r2SCAN predicts that LiCu3Si in Cmcm, #63 has a magnetization M of 0.0 μB/atom.

r2SCAN gives RhNbO4 in P-42_1m, #113 a magnetization M of 0.0 μB/atom.

rev-vdW-DF2 predicts that PbS3 in P-421m has a magnetization M of 0.0 μB/atom.

r2SCAN+rVV10 gives BaPbSnTeSe2 in Pmn21 a magnetization M of 0.0 μB/atom.

r2SCAN+rVV10 gives Sr2BeAs2 in Ibam, #72 a magnetization M of 0.0 μB/atom.

r2SCAN gives ScHf2N in P-3m1, #164 a magnetization M of 0.0 μB/atom.

r2SCAN+rVV10 predicts that NaBa2La2Zn12 in I4/mmm, #139 has a magnetization M of 0.0 μB/atom.

HSE06 predicts that Sr2MgH2S2 in I4/mmm, #139 has a magnetization M of 0.0 μB/atom.

HSE06+D3 gives LiMg2Cd2AlTe6 in C222, #21 a magnetization M of 0.0 μB/atom.

r2SCAN predicts that Li2Cu2SiTe3Se in Pnma has a magnetization M of 0.0 μB/atom.

r2SCAN+rVV10 gives Cu3Ga4Se8 in P-4, #81 a magnetization M of 0.0 μB/atom.

r2SCAN+rVV10 gives YInS2 in C2/m, #12 a magnetization M of 0.0 μB/atom.